Calculated properties

Calculations on Nb substituting for La in bixbyite La2O3 (on the 24d site with 6 O neighbours at a mean 2.45 Å) with r²SCAN (remark: may be far off, from a poor partition) yield a Q_Bader(Nb), q = +2 of 2.81 e, a Q_Bader(Nb), q = +1 of 2.45 e, a Q_Bader(Nb), q = 0 of 1.88 e, a Q_Bader(Nb), q = -1 of 1.52 e and a Q_Bader(Nb), q = -2 of 1.53 e.